Calculated properties

Compound	Space group	Case	Functional	Enthalpy of formation [eV atom⁻¹]
MnTcO3	R3c	-	r²SCAN+U	-1.86
Rb2CuScF6	I4/mmm	NM calculation	r²SCAN+U	-3.17
CuSeS	P213	-	PBE	-0.07
MnRhBi2	P-3m1	-	r²SCAN+rVV10	-0.17
InRhI6	R-3	-	r²SCAN+rVV10	-0.36
PaSe2Cl	P21/m	-	r²SCAN	-1.69
Rh2MnSi	Fm-3m	-	r²SCAN	-0.74
NbMnAs	Pnma	-	r²SCAN	-0.53